With PBEsol, we obtain for Pt₃Mn (0001) (space group P6₃/mmc) (film 6.8 angstroms in thickness) a net magnetic moment of 1.09 μB/atom.
With BEEF-vdW, we obtain for AuLuSi (112̄0) (space group P6̄m2) (film 8.5 angstroms in thickness) a work function of 4.44 eV.
With TM, we obtain for Ni₂Hf₃Ge₃ (space group Cmcm) a density of states within about 0.4 eV of the Fermi level of 0.537 states/eV per atom.
Calculations on HgZn4S3Te2 (space group Cm) with HISS yield a calculated smallest direct gap of 1.951 eV.
Calculations on Bi_Pd⁰ in BiPd₂La₂ (space group P4/mbm) (30-atom simulation cell) with r²SCAN+SOC yield a density of states within about 0.4 eV of the Fermi level of 0.542 states/eV per atom.
With r²SCAN, we obtain for Sn₅Co₂Lu₃La (space group Cm) a volume of 23.0 Å³/atom.
Calculations on AlGaSSe₂ (space group Cc) with PBEsol yield a bulk modulus of 33 GPa.
Calculations on Al₃Pt (010) (space group Pnma) (film 11.5 angstroms in thickness) with PBEsol yield a surface energy of 1.58 J/m2.
Calculations on Cu_Ge⁰ (site 1 of 2) in CuBa₂Ge₃ (space group Fmmm) (24-atom simulation cell) with PBEsol yield a density of states within about 0.4 eV of the Fermi level of 0.484 states/eV per atom.
Calculations on a neutral H interstitial in Pd2SnTe3Se3 (space group Cm) (27-atom cell, from the pure elements) with LDA (remark: doubtful: it includes the strain energy of another functional's geometry) yield a formation energy of 0.17 eV.
Calculations on VNi2Ga (space group Fm-3m) with r²SCAN yield a calculated band gap of 0.00 eV.
Calculations on a neutral Sb interstitial in La2Ni4AuSb3 (space group P-4m2) (30-atom cell, from the pure elements) with r²SCAN yield a formation energy of 2.38 eV.
Calculations on HCoOCl (space group P6₃mc) with HSE06 yield a net magnetic moment of 0.75 μB/atom.
Calculations on V_Ni⁰ (site 1 of 2) in Ni₂CuGeO₆ (space group R3) (40-atom simulation cell) with AM05 (remark: doubtful: the cells may be in different spin or electronic states, so their differences needn't come from the stated change) yield a spin polarisation near the Fermi level of -18.00 % and a net spin moment of the cell of 5.723 μB.
With LDA, we obtain for r-Al₂Ti (001) (film 12.1 angstroms in thickness) a density of states within about 0.2 eV of the Fermi level of 0.490 states/eV per atom.
With PBEsol, we obtain for In_Hf (4-fold site) in Hf₃Ge₂ (space group P4/mbm) (sublattice concentration 1/18) a density of states within about 0.4 eV of the Fermi level of 0.543 states/eV per atom.
Calculations on the (10-10) surface of PdNiCu2 (space group R-3m) (6.0 Å film) with HSE06 (remark: doubtful) yield a work function of 4.60 eV.
With TM, we obtain for Ni_Co in CoHfSi (space group P4/nmm) (sublattice concentration 1/8) a density of states within about 0.4 eV of the Fermi level of 0.623 states/eV per atom.
Calculations on Sc₂GeTe (space group R3m) with HSE06 yield a density of states within about 0.2 eV of the Fermi level of 0.135 states/eV per atom.
With r²SCAN, we obtain for Al₄CuAg₂ (space group Imm2) a lattice constant a of 2.815 Å, a lattice constant b of 3.862 Å, a lattice constant c of 19.96 Å, a density of 5.924 g/cm³, a mean distance to the nearest neighbour of 2.718 Å and a shortest distance between two atoms of 2.651 Å.
With PBEsol, we obtain for a neutral Zn-on-Ag antisite (site 3 of 5) in Ag12Zn3Ga (space group P4/mmm) (32-atom cell, from the pure elements) a formation energy of -0.02 eV.
With r²SCAN, we obtain for GaIn₅Sb₆ (100) (space group C2) (film 20.5 angstroms in thickness) a mean distance to the nearest neighbour of 2.764 Å, a distance between the film's outermost nuclei of 19.01 Å and a shortest distance between two atoms of 2.671 Å.
With HSE06, we obtain for Mn substituting for Ge (site 3 of 3) in CaGe2O5 (space group P-1) (1 in 8) a calculated widest gap near the Fermi level of 2.725 eV, a calculated gap between filled and empty levels of 2.725 eV, a net spin moment of the cell of 3 μB and a largest spin moment on one atom of 2.513 μB.
Calculations on Au₂AsPO₈ (space group P4̄) with WC (remark: doubtful: it includes the strain energy of another functional's geometry) yield an energy of mixing from AuAsO4 and AuPO4 in the I-4 structure of 6.289 meV/atom.